Calculated properties

At the HSE06 level, Ga<sub>4</sub>As<sub>3</sub>P(110) surface (P-43m, #215) (terminated by Ga<sub>2</sub>AsP over Ga<sub>2</sub>As<sub>2</sub>, from the bulk band edges) shows a valence band maximum below the vacuum level of 5.38 eV. According to HSE06, gallium(III) arsenate(001) surface (C222<sub>1</sub>, #20) (terminated by a half layer of Ga over O, from the bulk band edges) has a valence band maximum below the vacuum level of 9.83 eV. According to HSE06, the (113) surface plane of UP2S7 (No. 70) (outermost layer a half-occupied layer of S, subsurface S, a half-occupied layer of S and PS, from the bulk band edges) has a valence band maximum below the vacuum level of 7.30 eV. At the HSE06 level, Sr<sub>2</sub>Fe<sub>2</sub>OSe<sub>2</sub>F<sub>2</sub>(001) surface (I4/mmm, #139) (terminated by a half layer of Se over Sr, from the bulk band edges) shows a valence band maximum below the vacuum level of 6.67 eV.